With r2SCAN+U, we obtain for CrIrF6 (R-3) (T = 600 K) an intragranular κ_lat along the a axis (grain size 100 nm) of 5.4 W/m·K, a single-grain lattice thermal conductivity κl (b axis, 100 nm grain) of 5.4 W/m·K and a single-grain lattice thermal conductivity κl (c axis, 100 nm grain) of 7.3 W/m·K.

Calculations on double perovskite Ca2InSbO6 (T = 600 K) with r2SCAN yield an intragranular κ_lat along the a axis (grain size 100 nm) of 2.3 W/m·K, a single-grain lattice thermal conductivity κl (b axis, 100 nm grain) of 2.3 W/m·K and a single-grain lattice thermal conductivity κl (c axis, 100 nm grain) of 2.4 W/m·K.